Simulation summary

PBEsol predicts that FeCo4 [C2/m] has a cell volume per atom of 10.6 Å^3/atom. PBEsol gives AgPb3 [Fm-3m] a cell volume per atom of 26.6 Å^3/atom.